Calculated properties

alpha-quartz SiO2 (space group P3221), F on O's site next to P on Si's site, in its lowest form at each charge
functional: hybrid DFT (HSE06)
remark: not checked against measurements
formation energy shift per percent of tensile biaxial (001) strain, q = -2, at EF = EV: -60 meV/%
strain derivative of the defect formation energy for uniaxial stress along [100] (tensile strain positive), charge state -2, EF at the VBM, minimum over defect orientations: -70 meV/%
formation energy change per unit tensile strain under [100] uniaxial stress, highest value over orientations, q = -2, EF at the valence band maximum: -4 meV/%

RuCp2 adsorbed on bare monoclinic HfO2(-111), undissociated, 0.76 molecules/nm²
functional: RPA@PBEsol//r2SCAN+rVV10
remark: not checked against measurements
adsorbate binding energy Eb (more negative = stronger binding): -0.73 eV

amorphous oxide of Ga and Zn in the atomic ratio 2:1, Ga atom (bonded to 4 O; 3.92 Å from the defect) at interstitial H (charge -1; as a hydroxyl; nearest metals Ga at 2.4 Å, Zn at 2.4 Å, Ga at 2.7 Å, Ga at 2.9 Å and Ga at 2.9 Å)
functional: LAK on r2SCAN geometries
remark: such values missed their lab check; a learned potential made the glass; metals trap two of the electrons, and in HSE06 such forms are almost never as stable as charge +1; includes a lasting rearrangement of the glass
⁷¹Ga quadrupolar coupling constant C_Q: -10.6 MHz

hydroxylated wz-ZnO(0001) slab with a bridging OH surface density of 5.6 nm⁻², reaction MoO2Cl2 → MoO2Cl* + Cl*, supercell area of 1.08 nm²
functional: r2SCAN+rVV10
remark: other bonds change too; the polar slab has an unscreened field
Mo–O separation at the saddle point for the bond that forms: 1.77 Å
Cl–Zn separation at the saddle point for the bond that forms: 3.30 Å
dTS(Mo–Cl) of the bond cleaved in the reaction: 3.15 Å
lower limit of the transition-state imaginary frequency: 85 cm-1
ΔE_ZPE of the transition state with respect to the isolated reactants: 0.07 eV

vacancy of Pd in free-standing monolayer PdSe2 (pentagonal)
functional: rev-vdW-DF2
preferred charge state when the Fermi level lies at the middle of the band gap: 0.00 e

perovskite SrTiO₃:Ba (3 Ba_Sr per 4 f.u.), lowest arrangement found, (110) film clamped to the lattice of SrRuO3, space group Pmm2, pseudocubic axes a ≤ b
functional: r2SCAN+rVV10
remark: not checked against measurements; for one orientation of the dopants
a: 3.967 Å
lattice constant b: 3.967 Å
c: 3.910 Å
V/f.u.: 61.51 Å3
mean interoctahedral B–X–B bond angle: 173.8 degrees
maximum angular distortion of the unit cell from 90°: 1.7 degrees

SiMe4 adsorbed on bare C54-TiSi2(001), undissociated, 0.64 molecules/nm²
functional: r2SCAN+rVV10
remark: the thin slab distorts; the surface is metastable, as it has a lower form
substrate deformation energy E_def,sub: 0.07 eV
adsorbate deformation energy: 0.05 eV
interaction energy (E_int) of the distorted fragments, adsorbate and surface: -0.83 eV
dispersion component of the adsorption energy from the nonlocal correlation functional: -0.38 eV

gas-phase reaction Zn(vinyl)2 → ZnH(vinyl) + C2H2
functional: ωB97M(2)//PBE0-D3(BJ)
remark: not checked against measurements
HTS − H_reactants at 298 K, single step: 234.9 kJ/mol